DFT results

formula	symmetry	method	result
BaSr4Zn2	Cmmm	r²SCAN	mean atomic volume 42.3 Å^3/atom
Ag2ZrSe2S	C2/m	r²SCAN	electron effective mass along b 0.78 m_e; electron mass 2° off the [101] direction 2.8 m_e; electron effective mass along a direction 22° from the reciprocal axis c* 9.3 m_e
FePd2Au2	I4/mmm	r²SCAN	perceptual lightness L* 82; CIELAB red-green coordinate a* 3; CIELAB b* 4; CIELAB chroma 5
Cs2NpO2Cl4	C2/m	r²SCAN+rVV10 shifted to the HSE06 gap	threshold energy for direct absorption of 1 per micrometer 4.55 eV; calculated absorption threshold measured from the band-gap energy 1.12 eV; threshold energy for direct absorption of 10 per micrometer 4.64 eV; direct optical absorption coefficient α at λ = 589 nm 0.00 per μm; ideal solar cell efficiency η (thickness L = 0.5 μm, direct absorption) 0.0 %
NaCoPaO4	Imma	r²SCAN+U	closest Pa–O contact distance 2.11 Å; closest Co–O contact distance 2.15 Å; closest Na–O contact distance 2.21 Å
VCoAl5	P4/mmm	r²SCAN	net spin moment 0.00 μB/atom
MgCo4Ga11	P2/m	r²SCAN	real part of the dielectric function at 633 nm 14; imaginary part of the dielectric function at 633 nm 20
YScAu2Ga2	P-3m1	r²SCAN	mean imaginary part of the interband dielectric function from 800 to 2500 nm 27
C28H30N4O14S2	P-1	r²SCAN+rVV10	mean atomic volume 9.3 Å^3/atom
In6I5Cl	C2/m	r²SCAN+rVV10	mean Bader charge on indium atoms 0.64 e; mean Bader charge on iodine atoms -0.61 e; mean Bader charge on chlorine atoms -0.78 e
Ni3Zn2B	C2/m	r²SCAN	perceptual lightness L* 77; CIELAB red-green coordinate a* 3; CIELAB b* 6; CIELAB chroma 7
LiFe2P3O10	P21/m	r²SCAN+U	distance to the convex hull 0.0 meV atom⁻¹; calculated density 3.47 g/cm³